{"compound": "mono-Cl-terminated Ge(111), one Cl per top-layer Ge", "system": "etch step (*Ge)3GeCl + H(g) → (*Ge)2GeHCl + *Ge• (H• breaking the Ge-Ge back bond), in-plane supercell area: 1.25 nm2", "method": "r²SCAN+rVV10", "remark": "its electronic state is in doubt", "bond length of the newly formed Ge–H bond in the product state [Å]": 1.53}
{"compound": "one oxygen atom introduced into the amorphous Ti35Si22N43 structure", "system": "average over simulation cells, zero-point energy not included", "method": "RPBE on rescaled r²SCAN geometries", "remark": "not checked against measurements; a site's energy may be too low, if the glass itself settled; a most stable site has a host atom moved to another place, and a lower one may have been missed; a learned potential made the glass", "lowest site solution energy per atom referenced to gaseous O2 in its triplet state [eV]": -3.51}